Calculations on a BeGeAs2(11-20) slab in R3m, #160 (t_film = 5.7 Å) with WC (remark: doubtful) yield a DOS within ~0.2 eV of EF of 0.264 states/eV per atom. With PW91, we obtain for In2NAs in R3m a V/N of 22.8 Å³/atom. Calculations on ordered PtS0.5SeTe0.5 in Pm, #6 with LDA yield a DOS within ~0.4 eV of EF of 0.292 states/eV per atom. With PBE, we obtain for an ordered In0.4Ga0.6As(11-20) slab in R3m, #160 (t_film = 6.3 Å) a CBM depth below vacuum of 4.52 eV.